Simulation summary

## interstitial H at the asymmetric 70° grain boundary (10 -6 -4 1)/(8 -6 -2 -9) in hcp Ru, site ranked 1 of 112 from the most stable by a learned potential, 0.99 solute atoms per nm²
PBEsol results
remark: not checked against measurements
energy of segregation from the most favorable bulk Ru site (negative for exothermic segregation): -0.40 eV